CCSD(T)//ωB97X-D3(BJ) predicts that the gas-phase dissociative ionization e⁻ + RhS2 → RhS + S⁺ + 2 e⁻ (remark: not checked against measurements; some of this molecule's thresholds have a large triples correction; a ground state's spin is unsure; a species has a lower, rearranged form) has a 0 K thermochemical threshold energy of 13.50 eV. DD-r2SCAN predicts that a silver atom occupying a titanium lattice site in rutile titanium dioxide in P4_2/mnm (net spin 0 μB at charge +1 and 1 μB at charge 0) (remark: the same atoms are lower as another defect; depends on the cell's size; such values missed their lab check) has a FWHM at 0 K of the luminescence from electron capture by a centre of charge +1 of 0.55 eV. rev-vdW-DF2 gives H out-diffusion at Si-terminated Mo3Si(110) (1.5 H atoms/nm², from its most stable site up to 2.15 Å deep to that on the surface) (remark: not checked against measurements) an overall barrier height excluding zero-point energy of 0.13 eV, a ΔE_ZPE (transition state minus initial state) of -0.05 eV and a prefactor of the rate constant at 300 °C of 1.1e+13 s⁻¹. rev-vdW-DF2 gives CH3CH* → CH2CH* + H* on Al/Sc-terminated Al3Sc(111) (remark: this method missed its lab check) an E_TS − E_IS, with the adsorbed reactant as initial state of 1.08 eV. DFT-LDA gives cation-codoped polar orthorhombic ZrO2 containing La (12.5% of cation sites) and Ta (12.5% of cation sites) (stress-free, one quasi-random Zr24La4Ta4O64 cell, single domain, axis 1 the long one and 3 along the polarization as counted from fluorite) (remark: not checked against measurements) an elastic constant C11 of 288 GPa, an elastic constant C22 of 368 GPa, an elastic constant C33 of 355 GPa, an elastic constant C23 of 137 GPa, an elastic constant C13 of 99 GPa and an elastic constant C12 of 125 GPa. r2SCAN+rVV10 predicts that free-standing α-Al2O3 in the corundum structure (R-3c, (10-10) slab, thickness = 12 cation layers) (indexed on a 4.8 × 4.8 × 13.0 Å cell, with 6 HF taken up on each face per 62 Å² cell) (remark: not checked against measurements) has an ECoN in cation layer 1 from the surface (mean of both sides) of 5.4, an ECoN in cation layer 2 from the surface (mean of both sides) of 5.8, an ECoN in cation layer 3 from the surface (mean of both sides) of 5.8, an ECoN in cation layer 4 from the surface (mean of both sides) of 5.8, an ECoN in cation layer 5 from the surface (mean of both sides) of 5.8 and an ECoN in cation layer 6 from the surface (mean of both sides) of 5.8. HSE06 on r2SCAN geometries gives an O atom (bonded to 3 In and 1 Ga; 3.79 Å from the defect) at an O vacancy holding two H (charge +2; as one H on metal and a hydroxyl; the missing O was bonded to 3 In and 1 Zn; nearest metals Zn at 1.8 Å, In at 2.1 Å, In at 2.4 Å, In at 2.4 Å and Ga at 3.8 Å) in amorphous indium gallium zinc oxide with an atomic ratio of In:Ga:Zn = 2:1:1 (remark: such values missed their lab check; a learned potential made the glass; the sign means little, as η is near 1) a ¹⁷O quadrupole coupling C_Q (eQV_zz/h) of 1.43 MHz. ωB97M-V//ωB97X-D3(BJ) gives the gas-phase dissociation IrCl3(NH2) → IrCl3 + NH2 (remark: not checked against measurements) a bond cleavage energy at 0 K of 2.53 eV. RPBE//r2SCAN+rVV10 gives the etch step (*N)3SiF + CHF3(g) → (*N)2SiF2 + *N(CHF2) (CHF3 breaking the Si-N back bond) on Si3N4 (amorphous, surface F: 4.3 nm⁻², surface NH: 4.3 nm⁻²) (at the Si that starts bonded to F at 1.58, N at 1.73, N at 1.77 and N at 1.80 Å, whose 1.73 Å bond breaks, 1.16 nm² cell) (remark: r2SCAN+rVV10 missed its lab check on barriers; a lower path may exist; its edge-sharing tetrahedra may be unusually reactive; one patch of a glass that a learned potential made; one site of one small amorphous model; the surface is metastable, as it has a lower form) an energy barrier from the adsorbed reactants to the transition state of 3.35 eV, a TS energy relative to isolated reactants of 3.44 eV, a back-reaction barrier of 1.76 eV and an effective barrier (largest energy rise from an earlier to a later state along the pathway) of 3.44 eV. r2SCAN+rVV10 gives a substrate-free HfO2 film 8 cation layers thick, cut parallel to the (112) plane of the tetragonal P42/nmc crystal (indexed on a 3.6 × 3.6 × 5.2 Å cell, 2×1 cell, bare) (remark: this method missed its lab check; it may have no barrier to the lower form; only metastable) a percentage change from bulk in the separation of cation layers 1 and 2 (labelled from the surface inwards, mean of upper and lower faces) of -15.8 %, a percentage change from bulk in the separation of cation layers 2 and 3 (labelled from the surface inwards, mean of upper and lower faces) of 8.4 %, a percentage change from bulk in the separation of cation layers 3 and 4 (labelled from the surface inwards, mean of upper and lower faces) of -1.2 % and a percentage change from bulk in the separation of cation layers 4 and 5 (labelled from the surface inwards, mean of upper and lower faces) of -0.5 %. rev-vdW-DF2 gives CH3C(N)NH2 adsorbed on Al/Co-terminated CoAl(110) (remark: this method missed its lab check) a formation energy referenced to gas-phase CH4, NH3 and H2 of 0.88 eV. RPBE//rev-vdW-DF2 predicts that cyclic surface species [C(CHCH3)CHCHCHCH] on the Al termination of RuAl(100) (remark: the same calculation in rev-vdW-DF2 missed its lab check on binding energies) has a harmonic-oscillator adsorption free energy at 10 Pa, 200 °C of 0.00 eV, a harmonic-oscillator adsorption free energy at 10 Pa, 300 °C of 0.29 eV and a harmonic-oscillator adsorption free energy at 10 Pa, 400 °C of 0.58 eV.